Relaxed structures from a DFT study of the etch step (*N)2(*NH)Si(OH) + H2O(g) → (*N)(*NH)Si(OH)2 + *NH (H2O breaking the Si-N back bond (to *N), with a neighbouring group of the surface as the proton's relay) on β-Si3N4(0001) with 6.0 OH and 6.0 NH per nm²

They can include metastable forms, forms that only their symmetry keeps from distorting, and reference structures, such as a clean host or a free molecule. Many lattices were held, and may come from another functional. Learned potentials proposed many of the starting structures, and made any amorphous part.

A slab (38 H, 60 N, 10 O and 45 Si atoms), relaxed in r2SCAN+rVV10 with the first 60 atoms held:
153
Lattice="13.1581 0 0 -6.5791 11.3953 0 0 0 25" pbc="T T F"
H 10.907 0.976 6
H 6.859 1.361 6
H 1.971 1.461 6
H 4.328 4.775 6
H 0.28 5.159 6
H 8.55 5.26 6
H -2.251 8.573 6
H 6.859 8.958 6
H 1.971 9.058 6
H 4.546 1.866 6.36
H -0.657 2.727 6.36
H 9.269 3.005 6.359
H -2.033 5.664 6.36
H 5.922 6.525 6.36
H 2.689 6.803 6.359
H 4.546 9.463 6.36
H -0.657 10.323 6.36
H -3.89 10.602 6.359
N 8.772 0 7.197
Si 10.487 0.212 7.197
Si 7.731 1.379 7.197
Si 1.52 2.207 7.197
N -0.203 2.392 7.197
N 4.609 2.426 7.197
N 8.752 2.779 7.197
N 2.193 3.798 7.197
Si 3.908 4.011 7.197
Si 1.152 5.177 7.197
Si 8.099 6.006 7.197
N -1.97 6.225 7.197
N 6.376 6.191 7.197
N 2.173 6.577 7.197
N -4.386 7.597 7.197
Si -2.672 7.809 7.197
Si 7.731 8.975 7.197
Si 1.52 9.804 7.197
N -0.203 9.989 7.197
N 4.609 10.023 7.197
N -4.406 10.375 7.197
N 4.386 0 8.649
N 10.985 1.02 8.649
N 1.97 1.372 8.649
N 6.783 1.406 8.649
Si 5.059 1.591 8.649
Si -1.152 2.42 8.649
Si 9.251 3.586 8.649
N -2.193 3.799 8.649
N 4.406 4.818 8.649
N 0.203 5.205 8.649
N 8.549 5.171 8.649
Si -1.52 5.389 8.649
Si 5.427 6.218 8.649
Si 2.672 7.384 8.649
N 4.386 7.597 8.649
N -2.173 8.617 8.649
N 1.97 8.969 8.649
N 6.782 9.003 8.649
Si 5.059 9.188 8.649
Si -1.152 10.017 8.649
Si -3.908 11.183 8.649
N 8.77 -0.001 10.11
Si 10.489 0.2 10.1
Si 7.743 1.393 10.095
Si 1.507 2.21 10.091
N -0.217 2.39 10.095
N 4.617 2.411 10.099
N 8.765 2.794 10.1
N 2.197 3.798 10.125
Si 3.917 3.998 10.098
Si 1.16 5.186 10.101
Si 8.084 6.006 10.101
N -1.961 6.211 10.102
N 6.357 6.198 10.099
N 2.187 6.587 10.1
N 8.769 7.596 10.116
Si -2.668 7.797 10.096
Si 7.738 8.986 10.098
Si 1.505 9.806 10.095
N -0.22 9.991 10.098
N 4.612 10.006 10.102
N -4.393 10.386 10.096
N 1.969 1.376 11.534
N 6.803 1.43 11.544
N -2.192 8.615 11.539
N 1.945 8.969 11.544
Si -3.899 11.196 11.549
N 10.984 0.998 11.55
Si 5.087 1.588 11.558
Si -1.166 2.401 11.556
Si 9.249 3.61 11.566
N 4.42 4.797 11.551
N 0.224 5.203 11.555
N 8.525 5.178 11.551
Si -1.5 5.387 11.569
Si 5.42 6.211 11.566
Si 2.663 7.399 11.565
N 6.799 9.037 11.552
Si 5.076 9.194 11.57
Si -1.163 9.998 11.559
N 4.396 0.002 11.659
N -2.189 3.796 11.652
N 4.384 7.602 11.673
N -0.145 2.395 12.924
N -1.983 6.281 12.931
Si 10.475 0.24 13.031
Si 7.738 1.359 13.008
Si 1.541 2.214 12.983
N 4.58 2.445 12.967
N 8.754 2.739 12.968
Si 3.905 4.02 13.015
Si 1.145 5.14 13.014
Si 8.134 6.02 13.025
N 6.422 6.228 12.965
N 2.171 6.519 12.97
Si -2.683 7.818 13.01
Si 7.733 8.965 13.017
Si 1.536 9.816 13.005
N -0.167 10.007 12.964
N 4.584 10.057 12.988
N -4.388 10.346 12.977
N -4.385 7.611 13.14
N 2.192 11.392 13.112
N 2.208 3.787 13.165
H 4.129 1.82 13.636
H 9.517 2.658 13.643
H 2.948 6.429 13.627
H 6.118 6.942 13.629
H 4.088 9.436 13.632
H -3.585 10.189 13.592
H -0.474 10.717 13.631
H -0.572 2.853 13.722
H -1.942 5.759 13.8
H 1.938 0.366 14.057
H 5.279 5.211 14.231
H 1.861 8.037 14.231
H 6.002 9.566 14.192
O 10.817 1.125 14.343
O 2.023 1.326 14.29
O 6.758 1.311 14.316
H 6.046 1.968 14.252
H 8.426 4.243 14.262
O 4.365 4.887 14.323
O 0.139 5.128 14.316
O 8.602 5.194 14.346
O -2.244 8.699 14.317
H -1.313 8.97 14.266
O 2.069 8.984 14.308
O 6.75 8.954 14.32
H 11.687 1.22 14.785
H 0.48 4.647 15.077
H 0.712 1.509 15.493
O -0.175 1.73 15.847
H -0.208 1.391 16.746

A slab (38 H, 60 N, 10 O and 45 Si atoms), relaxed in r2SCAN+rVV10 with the first 60 atoms held:
153
Lattice="13.1581 0 0 -6.5791 11.3953 0 0 0 25" pbc="T T F"
H 10.907 0.976 6
H 6.859 1.361 6
H 1.971 1.461 6
H 4.328 4.775 6
H 0.28 5.159 6
H 8.55 5.26 6
H -2.251 8.573 6
H 6.859 8.958 6
H 1.971 9.058 6
H 4.546 1.866 6.36
H -0.657 2.727 6.36
H 9.269 3.005 6.359
H -2.033 5.664 6.36
H 5.922 6.525 6.36
H 2.689 6.803 6.359
H 4.546 9.463 6.36
H -0.657 10.323 6.36
H -3.89 10.602 6.359
N 8.772 0 7.197
Si 10.487 0.212 7.197
Si 7.731 1.379 7.197
Si 1.52 2.207 7.197
N -0.203 2.392 7.197
N 4.609 2.426 7.197
N 8.752 2.779 7.197
N 2.193 3.798 7.197
Si 3.908 4.011 7.197
Si 1.152 5.177 7.197
Si 8.099 6.006 7.197
N -1.97 6.225 7.197
N 6.376 6.191 7.197
N 2.173 6.577 7.197
N -4.386 7.597 7.197
Si -2.672 7.809 7.197
Si 7.731 8.975 7.197
Si 1.52 9.804 7.197
N -0.203 9.989 7.197
N 4.609 10.023 7.197
N -4.406 10.375 7.197
N 4.386 0 8.649
N 10.985 1.02 8.649
N 1.97 1.372 8.649
N 6.783 1.406 8.649
Si 5.059 1.591 8.649
Si -1.152 2.42 8.649
Si 9.251 3.586 8.649
N -2.193 3.799 8.649
N 4.406 4.818 8.649
N 0.203 5.205 8.649
N 8.549 5.171 8.649
Si -1.52 5.389 8.649
Si 5.427 6.218 8.649
Si 2.672 7.384 8.649
N 4.386 7.597 8.649
N -2.173 8.617 8.649
N 1.97 8.969 8.649
N 6.782 9.003 8.649
Si 5.059 9.188 8.649
Si -1.152 10.017 8.649
Si -3.908 11.183 8.649
N 8.77 -0.001 10.109
Si 10.488 0.2 10.104
Si 7.747 1.393 10.096
Si 1.506 2.209 10.09
N -0.214 2.383 10.092
N 4.624 2.413 10.1
N 8.763 2.797 10.102
Si 3.918 3.994 10.092
Si 1.157 5.191 10.107
Si 8.088 6.007 10.103
N -1.969 6.211 10.098
N 6.357 6.193 10.099
N 2.186 6.585 10.098
N 8.766 7.598 10.111
Si -2.672 7.8 10.096
Si 7.735 8.987 10.099
Si 1.504 9.806 10.096
N -0.221 9.992 10.098
N 4.609 10.006 10.098
N -4.399 10.393 10.098
N 2.198 3.797 10.165
N 1.999 1.387 11.529
Si -1.17 2.4 11.548
N 4.414 4.805 11.542
N 0.216 5.193 11.544
N -2.21 8.628 11.533
N 1.942 8.969 11.543
N 6.789 9.028 11.544
N 10.98 0.999 11.556
N 6.814 1.431 11.551
Si 5.101 1.58 11.553
Si 9.251 3.613 11.567
N -2.189 3.793 11.637
N 8.526 5.182 11.557
Si -1.51 5.388 11.567
Si 5.42 6.228 11.561
Si 2.652 7.397 11.567
Si 5.066 9.192 11.567
Si -1.163 9.993 11.561
Si -3.892 11.188 11.557
N 4.401 0.003 11.663
N 4.374 7.599 11.666
N -0.136 2.373 12.902
N -1.984 6.293 12.921
Si 10.489 0.236 13.045
Si 7.754 1.357 13.017
Si 1.515 2.137 12.984
N 4.588 2.451 12.954
N 8.757 2.745 12.971
Si 3.973 4.034 12.999
Si 8.127 6.022 13.032
N 6.408 6.221 12.966
N 2.147 6.508 12.953
Si -2.695 7.821 13.007
Si 7.722 8.968 13.011
Si 1.539 9.816 13.007
N -0.164 10.001 12.962
N 4.56 10.042 12.971
N -4.414 10.352 12.968
Si 1.005 5.229 13.08
N 8.761 7.613 13.126
N 2.199 11.39 13.116
N 2.212 3.788 13.303
H 4.144 1.831 13.632
H 6.113 6.948 13.621
H 4.105 9.419 13.639
H -3.645 10.248 13.633
H -0.484 10.69 13.643
H -0.543 2.78 13.739
H 9.478 2.788 13.692
H 2.872 6.48 13.668
H -1.679 5.871 13.798
O 6.778 1.313 14.33
O 2.066 1.41 14.337
H 6.083 1.986 14.298
H 2.171 3.8 14.336
H 8.398 4.275 14.334
O 4.368 4.868 14.339
H 5.27 5.235 14.279
H 1.767 8.073 14.332
O -2.257 8.692 14.319
H -1.32 8.939 14.295
O 6.743 8.935 14.317
O 2.059 8.997 14.323
H 6.027 9.591 14.251
H 1.845 0.464 14.354
O 10.982 0.944 14.403
O 0.124 5.095 14.361
O 8.557 5.227 14.38
H 11.173 1.879 14.622
H -1.016 4.193 14.86
O -1.765 3.528 15.075
H -1.899 3.584 16.026

A slab (38 H, 60 N, 10 O and 45 Si atoms), relaxed in r2SCAN+rVV10 with the first 60 atoms held:
153
Lattice="13.1581 0 0 -6.5791 11.3953 0 0 0 25" pbc="T T F"
H 10.907 0.976 6
H 6.859 1.361 6
H 1.971 1.461 6
H 4.328 4.775 6
H 0.28 5.159 6
H 8.55 5.26 6
H -2.251 8.573 6
H 6.859 8.958 6
H 1.971 9.058 6
H 4.546 1.866 6.36
H -0.657 2.727 6.36
H 9.269 3.005 6.359
H -2.033 5.664 6.36
H 5.922 6.525 6.36
H 2.689 6.803 6.359
H 4.546 9.463 6.36
H -0.657 10.323 6.36
H -3.89 10.602 6.359
N 8.772 0 7.197
Si 10.487 0.212 7.197
Si 7.731 1.379 7.197
Si 1.52 2.207 7.197
N -0.203 2.392 7.197
N 4.609 2.426 7.197
N 8.752 2.779 7.197
N 2.193 3.798 7.197
Si 3.908 4.011 7.197
Si 1.152 5.177 7.197
Si 8.099 6.006 7.197
N -1.97 6.225 7.197
N 6.376 6.191 7.197
N 2.173 6.577 7.197
N -4.386 7.597 7.197
Si -2.672 7.809 7.197
Si 7.731 8.975 7.197
Si 1.52 9.804 7.197
N -0.203 9.989 7.197
N 4.609 10.023 7.197
N -4.406 10.375 7.197
N 4.386 0 8.649
N 10.985 1.02 8.649
N 1.97 1.372 8.649
N 6.783 1.406 8.649
Si 5.059 1.591 8.649
Si -1.152 2.42 8.649
Si 9.251 3.586 8.649
N -2.193 3.799 8.649
N 4.406 4.818 8.649
N 0.203 5.205 8.649
N 8.549 5.171 8.649
Si -1.52 5.389 8.649
Si 5.427 6.218 8.649
Si 2.672 7.384 8.649
N 4.386 7.597 8.649
N -2.173 8.617 8.649
N 1.97 8.969 8.649
N 6.782 9.003 8.649
Si 5.059 9.188 8.649
Si -1.152 10.017 8.649
Si -3.908 11.183 8.649
N 8.774 0 10.119
Si 10.494 0.198 10.099
Si 7.746 1.393 10.096
Si 1.501 2.206 10.095
N -0.218 2.391 10.096
N 4.619 2.409 10.1
N 8.764 2.794 10.1
Si 3.918 3.994 10.093
Si 1.16 5.187 10.102
Si 8.087 6.006 10.103
N -1.969 6.212 10.098
N 6.357 6.192 10.098
N 2.188 6.585 10.097
N 8.766 7.597 10.112
Si -2.671 7.8 10.097
Si 7.737 8.986 10.097
Si 1.504 9.807 10.097
N -0.221 9.995 10.099
N 4.612 10.004 10.099
N -4.402 10.395 10.099
N 2.199 3.793 10.16
N 11.005 0.991 11.55
N 1.953 1.378 11.547
N 6.807 1.427 11.549
N 4.413 4.801 11.544
N 0.22 5.192 11.536
N -2.209 8.625 11.536
N 1.943 8.971 11.546
N 6.795 9.026 11.546
Si 5.092 1.58 11.555
Si -1.17 2.413 11.557
Si 9.249 3.609 11.567
N -2.192 3.797 11.637
N 8.524 5.175 11.554
Si -1.506 5.394 11.568
Si 5.422 6.22 11.562
Si 2.657 7.399 11.562
Si 5.075 9.187 11.564
Si -1.17 9.994 11.56
Si -3.904 11.19 11.562
N 4.39 0.004 11.662
N 4.379 7.598 11.664
N -1.969 6.285 12.931
Si 10.474 0.225 13.019
Si 7.741 1.357 13.016
Si 1.507 2.16 13.011
N -0.168 2.441 12.964
N 4.575 2.445 12.955
N 8.761 2.732 12.966
Si 3.954 4.028 13.003
Si 8.133 6.009 13.035
N 6.415 6.225 12.964
N 2.16 6.514 12.955
Si -2.683 7.808 13.014
Si 7.731 8.951 13.012
Si 1.534 9.812 13.012
N -0.166 10.01 12.958
N 4.568 10.041 12.971
N -4.404 10.335 12.973
Si 1.025 5.226 13.065
N -4.386 7.599 13.13
N 2.197 11.39 13.14
N 2.209 3.791 13.312
H 4.12 1.825 13.627
H 9.52 2.668 13.646
H -0.427 3.219 13.592
H 2.913 6.445 13.638
H 6.122 6.955 13.617
H 4.103 9.42 13.635
H -3.621 10.212 13.619
H -0.488 10.696 13.641
H -1.564 5.878 13.785
H 1.893 0.401 14.241
H 11.826 1.449 14.25
H 5.289 5.242 14.222
H 6.026 9.562 14.245
O 10.924 1.095 14.321
O 6.762 1.308 14.324
O 2.055 1.36 14.315
H 6.059 1.974 14.29
H 8.408 4.233 14.284
O 4.385 4.883 14.321
O 0.073 5.086 14.301
H 1.806 8.039 14.262
O -2.252 8.691 14.32
H -1.316 8.943 14.3
O 6.747 8.914 14.315
O 2.051 8.977 14.318
H 2.185 3.822 14.408
O 8.562 5.186 14.364
H 0.995 4.571 15.588
O 1.78 4.064 15.948
H 2.346 4.701 16.396

A slab (38 H, 60 N, 10 O and 45 Si atoms), relaxed in r2SCAN+rVV10 with the first 60 atoms held:
153
Lattice="13.1581 0 0 -6.5791 11.3953 0 0 0 25" pbc="T T F"
H 10.907 0.976 6
H 6.859 1.361 6
H 1.971 1.461 6
H 4.328 4.775 6
H 0.28 5.159 6
H 8.55 5.26 6
H -2.251 8.573 6
H 6.859 8.958 6
H 1.971 9.058 6
H 4.546 1.866 6.36
H -0.657 2.727 6.36
H 9.269 3.005 6.359
H -2.033 5.664 6.36
H 5.922 6.525 6.36
H 2.689 6.803 6.359
H 4.546 9.463 6.36
H -0.657 10.323 6.36
H -3.89 10.602 6.359
N 8.772 0 7.197
Si 10.487 0.212 7.197
Si 7.731 1.379 7.197
Si 1.52 2.207 7.197
N -0.203 2.392 7.197
N 4.609 2.426 7.197
N 8.752 2.779 7.197
N 2.193 3.798 7.197
Si 3.908 4.011 7.197
Si 1.152 5.177 7.197
Si 8.099 6.006 7.197
N -1.97 6.225 7.197
N 6.376 6.191 7.197
N 2.173 6.577 7.197
N -4.386 7.597 7.197
Si -2.672 7.809 7.197
Si 7.731 8.975 7.197
Si 1.52 9.804 7.197
N -0.203 9.989 7.197
N 4.609 10.023 7.197
N -4.406 10.375 7.197
N 4.386 0 8.649
N 10.985 1.02 8.649
N 1.97 1.372 8.649
N 6.783 1.406 8.649
Si 5.059 1.591 8.649
Si -1.152 2.42 8.649
Si 9.251 3.586 8.649
N -2.193 3.799 8.649
N 4.406 4.818 8.649
N 0.203 5.205 8.649
N 8.549 5.171 8.649
Si -1.52 5.389 8.649
Si 5.427 6.218 8.649
Si 2.672 7.384 8.649
N 4.386 7.597 8.649
N -2.173 8.617 8.649
N 1.97 8.969 8.649
N 6.782 9.003 8.649
Si 5.059 9.188 8.649
Si -1.152 10.017 8.649
Si -3.908 11.183 8.649
Si 10.481 0.191 10.089
Si 7.743 1.388 10.091
N -0.216 2.389 10.081
N 4.622 2.41 10.096
N 8.762 2.789 10.095
Si 3.917 3.989 10.088
Si 1.168 5.174 10.095
Si 8.09 6.011 10.099
N -1.961 6.207 10.102
N 6.363 6.203 10.094
N 2.186 6.583 10.098
N -4.386 7.602 10.116
Si -2.666 7.798 10.097
Si 7.744 9 10.098
Si 1.496 9.805 10.094
N -0.226 9.99 10.1
N 4.611 10.002 10.099
N -4.403 10.409 10.105
N 2.186 11.388 10.104
Si 1.508 2.179 10.164
N 2.202 3.787 10.173
N 10.969 0.987 11.536
N 6.806 1.419 11.54
Si 5.091 1.573 11.546
Si -1.176 2.383 11.514
N 4.433 4.808 11.527
N 0.226 5.184 11.546
N 8.522 5.169 11.547
N -2.182 8.599 11.542
N 1.94 8.973 11.544
N 6.798 9.022 11.548
Si 9.245 3.6 11.558
N 10.963 3.783 11.63
Si -1.507 5.37 11.561
Si 5.43 6.229 11.555
Si 2.662 7.41 11.552
Si 5.081 9.191 11.564
Si -1.178 9.998 11.559
Si -3.932 11.241 11.575
N 4.382 0.003 11.652
N 1.909 1.401 11.659
N 4.381 7.603 11.666
N -0.207 2.388 12.898
N -1.966 6.261 12.931
Si 10.468 0.224 13.011
Si 7.732 1.353 13.009
N 4.615 2.439 12.954
N 8.754 2.729 12.962
Si 4.013 4.017 12.975
Si 1.097 5.204 13.014
Si 8.132 5.997 13.026
N 6.419 6.222 12.961
N 2.162 6.529 12.95
Si -2.678 7.794 13.007
Si 7.741 8.933 13.008
Si 1.527 9.815 13.008
N -0.175 10.009 12.963
N 4.576 10.046 12.974
N -4.349 10.274 12.952
N 8.779 7.578 13.138
N 2.192 11.389 13.125
N 2.262 3.814 13.315
Si 1.416 2.149 13.369
H -3.528 10.075 13.531
H 4.044 1.824 13.552
H 9.512 2.665 13.642
H -0.714 2.856 13.642
H 2.914 6.471 13.636
H 6.127 6.948 13.62
H 4.105 9.426 13.635
H -0.482 10.717 13.633
H -1.867 5.762 13.809
H 2.292 0.216 13.983
O 2.426 1.158 14.241
H 5.998 1.911 14.218
H 6.025 9.549 14.217
O 10.871 1.074 14.348
O 6.752 1.303 14.313
H 2.296 3.917 14.343
H 8.399 4.216 14.266
O 4.395 4.871 14.313
H 5.302 5.226 14.266
O 8.58 5.165 14.348
H 1.791 8.064 14.311
O -2.236 8.667 14.317
O 6.752 8.909 14.307
H -1.312 8.96 14.259
O 2.057 8.995 14.32
O 0.201 5.14 14.359
H 11.809 1.246 14.504
H 0.322 4.284 14.867
O 0.772 2.713 15.035
H 1.255 2.306 15.759

A slab (38 H, 60 N, 10 O and 45 Si atoms), relaxed in r2SCAN+rVV10 with the first 60 atoms held:
153
Lattice="13.1581 0 0 -6.5791 11.3953 0 0 0 25" pbc="T T F"
H 10.907 0.976 6
H 6.859 1.361 6
H 1.971 1.461 6
H 4.328 4.775 6
H 0.28 5.159 6
H 8.55 5.26 6
H -2.251 8.573 6
H 6.859 8.958 6
H 1.971 9.058 6
H 4.546 1.866 6.36
H -0.657 2.727 6.36
H 9.269 3.005 6.359
H -2.033 5.664 6.36
H 5.922 6.525 6.36
H 2.689 6.803 6.359
H 4.546 9.463 6.36
H -0.657 10.323 6.36
H -3.89 10.602 6.359
N 8.772 0 7.197
Si 10.487 0.212 7.197
Si 7.731 1.379 7.197
Si 1.52 2.207 7.197
N -0.203 2.392 7.197
N 4.609 2.426 7.197
N 8.752 2.779 7.197
N 2.193 3.798 7.197
Si 3.908 4.011 7.197
Si 1.152 5.177 7.197
Si 8.099 6.006 7.197
N -1.97 6.225 7.197
N 6.376 6.191 7.197
N 2.173 6.577 7.197
N -4.386 7.597 7.197
Si -2.672 7.809 7.197
Si 7.731 8.975 7.197
Si 1.52 9.804 7.197
N -0.203 9.989 7.197
N 4.609 10.023 7.197
N -4.406 10.375 7.197
N 4.386 0 8.649
N 10.985 1.02 8.649
N 1.97 1.372 8.649
N 6.783 1.406 8.649
Si 5.059 1.591 8.649
Si -1.152 2.42 8.649
Si 9.251 3.586 8.649
N -2.193 3.799 8.649
N 4.406 4.818 8.649
N 0.203 5.205 8.649
N 8.549 5.171 8.649
Si -1.52 5.389 8.649
Si 5.427 6.218 8.649
Si 2.672 7.384 8.649
N 4.386 7.597 8.649
N -2.173 8.617 8.649
N 1.97 8.969 8.649
N 6.782 9.003 8.649
Si 5.059 9.188 8.649
Si -1.152 10.017 8.649
Si -3.908 11.183 8.649
N 8.776 0.014 10.112
Si 10.496 0.211 10.102
Si 7.742 1.401 10.094
N -0.228 2.405 10.097
N 4.602 2.408 10.093
N 8.769 2.796 10.1
Si 3.911 3.999 10.11
Si 1.16 5.173 10.114
Si 8.087 6.002 10.098
N -1.957 6.214 10.099
N 6.365 6.207 10.087
N 2.189 6.58 10.096
N 8.773 7.587 10.126
Si -2.665 7.798 10.096
Si 7.741 8.97 10.085
Si 1.508 9.823 10.085
N -0.215 10 10.091
N 4.614 10.016 10.094
N -4.358 10.336 10.068
Si 1.486 2.177 10.151
N 2.193 3.77 10.182
N 6.797 1.45 11.54
N 4.438 4.817 11.548
N 8.52 5.172 11.548
Si 5.428 6.231 11.546
Si 2.66 7.431 11.54
N -2.177 8.612 11.537
N 1.94 8.995 11.531
N 6.798 9.042 11.539
Si -1.159 10.002 11.548
Si -3.871 11.12 11.526
N 4.4 0.005 11.633
N 11.007 1.003 11.56
N 1.814 1.204 11.586
Si 5.079 1.597 11.551
Si -1.172 2.442 11.555
Si 9.249 3.613 11.563
N -2.196 3.818 11.647
N 0.234 5.238 11.572
Si -1.491 5.403 11.569
N 4.384 7.61 11.642
Si 5.071 9.197 11.554
N 4.556 2.444 12.945
N -0.1 2.556 12.885
N -1.994 6.28 12.929
N 6.448 6.274 12.921
N -4.339 10.271 12.938
Si 10.453 0.229 13.019
Si 7.722 1.377 13.009
N 8.763 2.741 12.968
Si 4.009 4.068 13.049
Si 1.158 5.225 13.038
Si 8.142 6.012 13.02
N 2.156 6.63 12.972
Si -2.669 7.824 13.015
Si 7.75 8.923 12.984
Si 1.521 9.832 12.998
N -0.179 10.023 12.96
N 4.522 10.018 12.974
N 8.752 0.013 13.109
Si 1.07 1.35 13.141
N -4.365 7.59 13.157
N 2.339 4.055 13.357
H 3.958 1.854 13.526
H 9.531 2.655 13.636
H 2.963 6.481 13.579
H 6.098 6.904 13.64
H 3.958 9.399 13.561
H -3.591 10.211 13.627
H -0.484 10.744 13.616
H -0.55 2.959 13.7
H -1.931 5.764 13.8
O 0.118 0.283 13.97
H 5.886 9.417 14.039
H 2.111 3.368 14.062
H 5.948 1.926 14.153
H 8.411 4.213 14.228
H 1.888 8.046 14.155
H -1.29 8.982 14.248
O 10.836 1.106 14.342
O 6.72 1.342 14.297
O 2.244 1.575 14.314
H 5.57 5.074 14.253
O 0.109 5.196 14.312
O 8.553 5.168 14.348
O -2.213 8.686 14.328
O 2.042 9.001 14.304
O 6.742 8.99 14.282
H -6.097 10.849 14.313
O 4.635 4.837 14.351
H 11.782 0.968 14.539
H 2.046 1.078 15.113
H 0.539 5.205 15.173

A slab (38 H, 60 N, 10 O and 45 Si atoms), relaxed in r2SCAN+rVV10 with the first 60 atoms held:
153
Lattice="13.1581 0 0 -6.5791 11.3953 0 0 0 25" pbc="T T F"
H 10.907 0.976 6
H 6.859 1.361 6
H 1.971 1.461 6
H 4.328 4.775 6
H 0.28 5.159 6
H 8.55 5.26 6
H -2.251 8.573 6
H 6.859 8.958 6
H 1.971 9.058 6
H 4.546 1.866 6.36
H -0.657 2.727 6.36
H 9.269 3.005 6.359
H -2.033 5.664 6.36
H 5.922 6.525 6.36
H 2.689 6.803 6.359
H 4.546 9.463 6.36
H -0.657 10.323 6.36
H -3.89 10.602 6.359
N 8.772 0 7.197
Si 10.487 0.212 7.197
Si 7.731 1.379 7.197
Si 1.52 2.207 7.197
N -0.203 2.392 7.197
N 4.609 2.426 7.197
N 8.752 2.779 7.197
N 2.193 3.798 7.197
Si 3.908 4.011 7.197
Si 1.152 5.177 7.197
Si 8.099 6.006 7.197
N -1.97 6.225 7.197
N 6.376 6.191 7.197
N 2.173 6.577 7.197
N -4.386 7.597 7.197
Si -2.672 7.809 7.197
Si 7.731 8.975 7.197
Si 1.52 9.804 7.197
N -0.203 9.989 7.197
N 4.609 10.023 7.197
N -4.406 10.375 7.197
N 4.386 0 8.649
N 10.985 1.02 8.649
N 1.97 1.372 8.649
N 6.783 1.406 8.649
Si 5.059 1.591 8.649
Si -1.152 2.42 8.649
Si 9.251 3.586 8.649
N -2.193 3.799 8.649
N 4.406 4.818 8.649
N 0.203 5.205 8.649
N 8.549 5.171 8.649
Si -1.52 5.389 8.649
Si 5.427 6.218 8.649
Si 2.672 7.384 8.649
N 4.386 7.597 8.649
N -2.173 8.617 8.649
N 1.97 8.969 8.649
N 6.782 9.003 8.649
Si 5.059 9.188 8.649
Si -1.152 10.017 8.649
Si -3.908 11.183 8.649
Si 10.493 0.199 10.095
Si 7.74 1.384 10.1
Si 1.505 2.208 10.1
N -0.22 2.4 10.097
N 4.619 2.412 10.099
N 8.765 2.788 10.1
N 2.192 3.798 10.12
Si 3.912 3.997 10.095
Si 1.16 5.188 10.098
Si 8.083 6.006 10.099
N -1.969 6.205 10.1
N 6.358 6.2 10.097
N 2.183 6.591 10.098
N -4.386 7.595 10.125
Si -2.664 7.796 10.099
Si 7.742 8.989 10.097
Si 1.503 9.806 10.096
N -0.222 9.991 10.1
N 4.617 10.008 10.098
N -4.391 10.389 10.101
N 2.196 11.392 10.11
N 11 0.996 11.543
N 4.4 4.813 11.538
N 0.217 5.228 11.549
Si 5.402 6.216 11.548
N 1.937 8.973 11.546
N 6.801 9.022 11.549
N 1.941 1.376 11.551
N 6.806 1.412 11.552
Si 5.086 1.593 11.567
Si -1.158 2.405 11.562
Si 9.242 3.597 11.563
N 8.506 5.165 11.555
Si -1.504 5.383 11.562
Si 2.658 7.406 11.56
N -2.164 8.588 11.553
Si 5.08 9.19 11.561
Si -1.165 10.004 11.566
Si -3.909 11.206 11.566
N 4.39 0.002 11.657
N 10.962 3.795 11.662
N 4.379 7.607 11.655
N 4.572 2.476 12.928
Si 10.473 0.221 13.006
Si 7.72 1.356 13.031
Si 1.551 2.217 13.025
N -0.158 2.424 12.964
N 8.76 2.737 12.989
Si 3.887 4.022 13.001
Si 1.147 5.161 13.018
Si 8.095 6.011 13.018
N -2.023 6.237 12.967
N 6.388 6.242 12.97
N 2.173 6.537 12.967
Si -2.696 7.814 13.017
Si 7.733 8.959 13.015
Si 1.537 9.821 13.01
N -0.168 10.02 12.974
N 4.578 10.043 12.971
N -4.397 10.327 12.967
N 8.781 0 13.108
N 2.192 3.808 13.152
N 8.762 7.587 13.153
H 9.562 2.586 13.606
H -0.467 3.133 13.631
H -2.475 5.613 13.636
H 2.94 6.451 13.635
H 6.119 7.016 13.584
H 4.098 9.424 13.627
H -3.635 10.253 13.643
H -0.48 10.723 13.646
H 4.464 1.899 13.756
H 5.259 5.328 14.042
H 8.501 4.162 14.062
H 11.84 1.41 14.239
H -1.321 8.992 14.25
H 6.016 9.554 14.237
H 1.843 0.449 14.286
O 10.92 1.102 14.306
O 6.752 1.274 14.324
O 2.04 1.397 14.342
O 4.404 4.903 14.291
O 0.167 5.126 14.322
O 8.561 5.117 14.308
H -0.556 5.771 14.254
H 1.866 8.049 14.256
O -2.238 8.678 14.323
O 6.745 8.913 14.315
O 2.072 8.997 14.315
H 6.607 2.09 14.871
H 5.568 3.911 15.528
H 7.074 4.153 15.713
O 6.393 3.47 15.79
